First-principles data

- NbTaV5 in P-1, at a pressure of 20 GPa: DFT-r2SCAN D(E) averaged from about 0.4 eV below to about 0.4 eV above E_F 1.312 states/eV per atom
- GeMn2 in P6_3/mmc, (11-20)-layered antiferromagnetic order: HSE12s D(E) averaged from about 0.4 eV below to about 0.4 eV above E_F 0.250 states/eV per atom, largest on-site spin moment 4.046 Bohr magnetons